Computed values

| crystal | symmetry | experiment | functional | shear modulus [GPa] | Young's modulus [GPa] |
|---|---|---|---|---|---|
| Mg3N2 | Pn-3m | - | r2SCAN | 89 | 211 |
| Li3NiO3 | Pnnm | - | r2SCAN+U | 36.4 | 95 |
| KNbS2 | P6_3/mmc | - | r2SCAN | 49 | 122 |
| Li6OsN4 | P4_2/nmc | - | PBEsol | 66 | 157 |
| Hg2SnSe4 | I-4 | - | r2SCAN | 15 | 38 |
| Ca2Hf3O8 | C2/m | - | r2SCAN | 55 | 144 |
| LiCo(PO4)(OH) | P-1 | - | r2SCAN | 80 | 196 |
| Cr3AlC2 MAX phase | P6_3/mmc | - | PBEsol | 126 | 316 |
| Ruddlesden-Popper Sr2ZrO4 | I4/mmm | - | r2SCAN+rVV10 | 74 | 188 |
| Li5PS | P4/mmm | - | r2SCAN | 40 | 91 |
| Rb2Mg(H2P2O7)2·2H2O | P-1 | - | r2SCAN+rVV10 | 15 | 36 |
| zinc-blende copper monochloride | - | shear modulus 8.9 GPa, Young's modulus 24.8 GPa | r2SCAN | 9 | 26 |
| Ba3S4I2 | C2/m | - | r2SCAN+rVV10 | 8 | 20 |
| BaInSb | P3m1 | - | r2SCAN+rVV10 | 17 | 44 |
| YCuSi | P63/mmc | - | r2SCAN | 61 | 153 |
| TiW | Cmmm | - | r2SCAN | 56 | 154 |
| alpha-MnS | Fm-3m | - | r2SCAN | 48 | 120 |
| NaScTe2 | R-3m | - | r2SCAN | 23 | 56 |
| LTO Nd2NiO4 | - | - | r2SCAN+U | 74.5 | 193 |
| Hf3Te4 | P6_3/m | - | r2SCAN | 31 | 79 |
| L21 Ni2MnSn | - | - | r2SCAN | 47 | 128 |
| MgBe2Te3 | Cc | - | r2SCAN | 27 | 69 |
| Li2SrSnTe4 | I-42m | - | r2SCAN+rVV10 | 13 | 35 |
| PbSiF6 | R-3m | - | r2SCAN | 27 | 72 |
| NbSe4 | P4/mcc | - | r2SCAN | 40 | 97 |
| AgMg2AlSe4 | Pmn2_1 | - | r2SCAN+rVV10 | 17 | 45 |
| Zr3Cu4Ge4 | Immm | - | r2SCAN | 74 | 189 |
| FeGaAl | I4mm | - | r2SCAN | 98 | 232 |
| Sr4Ni3C5 | C2/m | - | r2SCAN | 29 | 78 |
| NaLiS | P4/nmm | - | r2SCAN | 26 | 64 |
| TlAl(CO3)2 | R-3 | - | r2SCAN | 37 | 94 |
| HfRhZn | Cmcm | - | r2SCAN | 68 | 180 |